Formula; System; Functional; Remark; Base-10 logarithm of the per-site net rate in s⁻¹ at 150 °C, assuming no competing reactions; Base-10 logarithm of the per-site net rate in s⁻¹ at 250 °C, assuming no competing reactions; Base-10 logarithm of the per-site net rate in s⁻¹ at 350 °C, assuming no competing reactions; Base-10 logarithm of the per-site net rate in s⁻¹ at 450 °C, assuming no competing reactions
pristine W(110); "reaction C7H18NSi* → CH2* + C6H16NSi* at a full inhibitor layer of (diethylamino)trimethylsilane (bound by SiMe3(NEt2) → SiC7H18N* + ½ H2; 2.0 per nm²), in-plane cell area 1.48 nm²"; transition-state theory on r2SCAN+rVV10; "this method missed its lab check on layers' densities and losses; faster ways of decomposing weren't searched; the product can fall back, so it assumes a further step that takes 1 s; the products may lie far above their lowest places; with estimated vibrations"; 5.9; 4.6; 3.7; 3.1